Calculated properties

- Ta4Ru [R-3m]: G0W0 from r²SCAN G0W0 electron lifetime at 2 eV 9.9 fs, single-shot GW inelastic MFP of excited electrons at 2 eV 3.9 nm, single-shot GW inelastic MFP of excited electrons at 5 eV 0.6 nm, G0W0 hole lifetime at 2 eV 5.9 fs, hot-hole inelastic mean free path λh at 2 eV from one-shot GW 1.7 nm
- orthorhombic NiSc₃C₄ [Immm]: G0W0 from r²SCAN G0W0 electron lifetime at 2 eV 5.4 fs, single-shot GW inelastic MFP of excited electrons at 2 eV 2.04 nm, single-shot GW inelastic MFP of excited electrons at 5 eV 0.5 nm, G0W0 hole lifetime at 2 eV 5.1 fs, hot-hole inelastic mean free path λh at 2 eV from one-shot GW 1.2 nm